Simulation summary

r2SCAN+rVV10 run on Al2B3N5 (Cm), neutral N vacancy (site 1 of 5), 30-atom cell, from the pure elements (remark: doubtful: it includes the strain energy of another functional's geometry) finished: E_f = 5.83 eV
r2SCAN run on orthorhombic ordered InP0.25As0.75 (Amm2, No. 38), neutral In-site vacancy (next to 4 As), 32 atoms per supercell, pure elements as reference (remark: doubtful: it includes the strain energy of another functional's geometry) finished: E_f = 3.75 eV
PET-OMAD-S (machine-learned potential) run on Pt8Ge3Si5 (Cm), neutral Ge-on-Si antisite (next to 1 Ge, 6 Pt and 1 Si), 32-atom cell, from the pure elements finished: E_f = 0.39 eV
SevenNet-l3i5+D3(BJ) (machine-learned potential) run on orthorhombic LaAgHf2O6 (Pmn21, No. 31), neutral Ag-site vacancy, 40 atoms per supercell, pure elements as reference finished: E_f = 0.31 eV
SevenNet-0 (machine-learned potential) run on Co3NiFe4 (Im-3m), neutral Fe-on-Ni antisite, 32-atom cell, from the pure elements finished: E_f = -0.33 eV
PBE+D3(BJ) run on trigonal ordered MoS1.5Se0.5 (P3m1, No. 156), neutral S-site vacancy (site 2 of 3), 24 atoms per supercell, pure elements as reference finished: E_f = 3.41 eV
LDA run on tetragonal ordered ZnS0.5Se0.5 (P-4m2, No. 115), neutral Zn-site vacancy, 32 atoms per supercell, pure elements as reference (remark: doubtful: it includes the strain energy of another functional's geometry) finished: E_f = 3.65 eV
PBE run on triclinic GaAl2AsSb2 (P1, No. 1), neutral Ga self-interstitial, 24 atoms per supercell, pure elements as reference (remark: doubtful) finished: E_f = 1.44 eV